Computed values

clean Cu(111) surface, tetrakis(dimethylamido)hafnium adsorbed on a full inhibitor layer of 1,3-diisopropylimidazol-2-ylidene (bound by IiPr → IiPr*; 1.3 per nm²), slab cell with a surface area of 1.48 nm² by r²SCAN+rVV10 → minimum H(molecule)–Cu(surface) distance 2.82 angstrom, height of the precursor's Hf relative to the undisturbed layer's topmost non-H atom 1.1 angstrom, net molecular charge in the adsorbed state (Bader partitioning) -0.05 e